Simulation summary

We ran r²SCAN+rVV10 on an unsupported (001) nanosheet comprising 6 cationic layers of m-ZrO2 (P21/c) (bare 2×1 supercell of 54 Å² with 1 Al substituting for Zr and 1 interstitial H, dopants in the surface cation layer) (remark: not checked against measurements; includes a lasting rearrangement of the host) and found that its solution energy (taking up corundum and H2O and giving off monoclinic ZrO2) is -0.820 eV per Al and its change on doping in the vacuum-level step (face near the dopants minus far face) is -0.62 eV. We ran r²SCAN+rVV10 on a free-standing (110) film of 6 cation layers cut from rutile (P42/mnm) SnO2 (2×1 cell, bare, doped with 2 Al for Sn and 1 O vacancy per 43 Å² cell, dopants in the outermost cation layer) (remark: not checked against measurements) and found that its solution energy (taking up corundum and giving off rutile SnO2) is 0.824 eV per Al and its change on doping in the vacuum-level step (face near the dopants minus far face) is 0.05 eV. We ran LDA on r²SCAN+rVV10 geometries on a free-standing (101) film of 6 cation layers cut from anatase (I41/amd) TiO2 (2×1 cell, bare, doped with 2 Al for Ti and 1 O vacancy per 39 Å² cell, dopants in the second cation layer) (remark: not checked against measurements) and found that its solution energy (taking up corundum and giving off rutile TiO2) is 0.922 eV per Al and its change on doping in the vacuum-level step (face near the dopants minus far face) is 0.11 eV. We ran r²SCAN on r²SCAN+rVV10 geometries on an unsupported (111) nanosheet comprising 6 cationic layers of m-HfO2 (P21/c) (bare film, 1 Hf replaced by Al with 1 H at interstitial sites per 49 Å², dopants in the first cation layer) (remark: not checked against measurements) and found that its solution energy (taking up corundum and H2O and giving off monoclinic HfO2) is -0.052 eV per Al and its change on doping in the vacuum-level step (face near the dopants minus far face) is -0.53 eV.